* the aqueous cleavage of the Si-N bond of Si(NHSiH3)(NH2)2-NH2 (a cluster model of silicon nitride) by HF with H3PO4, 3 further explicit waters, etchant at 1 mol/L, its parts already together, associative path: ωB97M-V/SMD//B3LYP-D4 (remark: this method missed its lab check; ωB97M-V's Si-N barriers are far below those from measured etch rates) Gibbs energy barrier at 25 °C (largest rise from the reactants or any minimum reached first) 77.5 kJ/mol, log10 of the Eyring rate per bond in s⁻¹ (25 °C, 1 mol/L of preassociated etchant) -0.8